Q: What does DFT-PBE give for AlCo in No. 166?
A: The magnetic moment is 0.31 μB per atom.

Task: estimate the vdW-DF-C09 result for cupric oxide (CuO) in No. 186.
Answer: formation energy -0.53 eV per atom
Measurements on CuO (monoclinic, C2/c) find a formation enthalpy of -155.2 kJ/mol (298 K).

Q: What does DFT (LDA) give for SrTiO3 in Pm-3m (on the lattice of SrZrO3)?
A: The bulk modulus is 82 GPa.
Measurements on unstrained SrTiO3 (cubic perovskite, Pm-3m) find a bulk modulus of 174 GPa (adiabatic).

Q: What does DFT-PBEsol give for CdHgTe2 in P3m1?
A: The volume is 34.5 Å³ per atom.

Q: What does DFT-PBEsol give for TaNbRu₂ in No. 123 (biaxially strained by -0.8% in the (001) plane)?
A: The theoretical band gap is 0.00 eV.

Task: estimate the PBEsol0 result for SiGe in No. 156.
Answer: theoretical band gap 1.70 eV
As measured, Si0.5Ge0.5 (alloy, amorphous) has an optical gap of 1.45 eV (film, hydrogenated a-Si,Ge:H, about 50 at.% Ge, glow discharge, Tauc plot).

Task: estimate the PBE+D3(BJ) result for Ga₅Al₃S₈ in No. 156.
Answer: theoretical smallest direct gap 1.998 eV

Q: What does HSEsol give for rhombohedral bismuth ferrite?
A: The theoretical smallest direct gap is 3.116 eV and the largest spin moment on one atom is 4.100 μB.
In the lab, it shows an ordered moment of 3.75 μB (R3c, for Fe).